DFT results

| Crystal | Symmetry | Functional | Magnetic moment [μB/atom] |
|---|---|---|---|
| GdIr2Si2 | I4/mmm, No. 139 | MGGAC | 0.0 |
| MnRhPtAl | F-43m | AM05 | 1.1 |